DFT results

Calculations on Hf substituting for Te (6-fold site) in Te4O9 (R-3) (1 in 16) with r2SCAN+rVV10 (remark: doubtful) yield a substitutional energy of -4.67 eV.